[GGA-PBEsol] trigonal Mn1 Pd1 Te2 (P-3m1) (remark: without LO-TO splitting): highest optical phonon frequency at Γ = 183 cm⁻¹
[MACE-MPA-0 (machine-learned potential)] Cs2AgCuO2 (C2/m) (remark: without LO-TO splitting): highest optical phonon frequency at Γ = 572 cm⁻¹
[PET-MAD-S 1.6+D3(BJ) (machine-learned potential)] rhombohedral B4 N3 P1 (R-3m) (remark: without LO-TO splitting): highest optical phonon frequency at Γ = 1251 cm⁻¹
[LDA] monoclinic Pt1 S4 Sn1 (P2/m) (remark: without LO-TO splitting): highest optical phonon frequency at Γ = 337 cm⁻¹
[GGA-PBEsol] orthorhombic ordered NiGe0.5Si0.5 (Pmn21) (remark: without LO-TO splitting): highest optical phonon frequency at Γ = 396 cm⁻¹
[PET-OMat-S (machine-learned potential)] monoclinic Bi1 Ge2 Sb1 Te5 (Cm) (remark: without LO-TO splitting): highest optical phonon frequency at Γ = 166 cm⁻¹
[GGA-PBEsol] rhombohedral ordered Cd0.8Zn0.2Te (R3m) (remark: without LO-TO splitting): highest optical phonon frequency at Γ = 183 cm⁻¹
[PET-OMAD-S (machine-learned potential)] tetragonal Cl2 I1 Li3 (I4/mmm) (remark: without LO-TO splitting): highest optical phonon frequency at Γ = 354 cm⁻¹
[SevenNet-l3i5 (machine-learned potential)] orthorhombic Al2 As2 In3 Sb3 (Imm2) (remark: without LO-TO splitting): highest optical phonon frequency at Γ = 302 cm⁻¹
[GGA-PBE] monoclinic Bi1 Sb3 Se3 Te3 (Cm) (remark: without LO-TO splitting): highest optical phonon frequency at Γ = 177 cm⁻¹
[PET-OMat-S (machine-learned potential)] Sn2CGe (P63mc) (remark: without LO-TO splitting): highest optical phonon frequency at Γ = 498 cm⁻¹
[PET-OMAD-S+D3(BJ) (machine-learned potential)] monoclinic ordered Sn0.5Ge0.5Se2 (C2/m) (remark: without LO-TO splitting): highest optical phonon frequency at Γ = 251 cm⁻¹
[GGA-PBEsol] trigonal C1 Hf1 W1 (P3m1) (remark: without LO-TO splitting): highest optical phonon frequency at Γ = 659 cm⁻¹
[GGA-PBE] MoSiC2 (P63mc) (remark: without LO-TO splitting): highest optical phonon frequency at Γ = 761 cm⁻¹
[GGA-PBEsol] TiTaGe2 (Amm2) (remark: without LO-TO splitting): highest optical phonon frequency at Γ = 313 cm⁻¹
[MACE-MPA-0 (machine-learned potential)] tetragonal Al1 Co1 Ni1 Ti1 (P4mm) (remark: without LO-TO splitting): highest optical phonon frequency at Γ = 358 cm⁻¹